Computed values

We ran r²SCAN on ScTbSe<sub>2</sub> (C2/m, monoclinic) and found that its cell volume per atom is 22.2 Å³/atom.
When Sc<sub>3</sub>O<sub>4</sub> (Fd-3m, cubic) is calculated with PBEsol, the cell volume per atom is 12.2 Å³/atom.